Simulation summary

1. Mn3NaO6 (P1, no. 1): r2SCAN magnetization M 0.50 μB/atom
2. NdTaON2 (Pnma): PBE (remark: 4f moments left out) magnetization M 0.00 μB/atom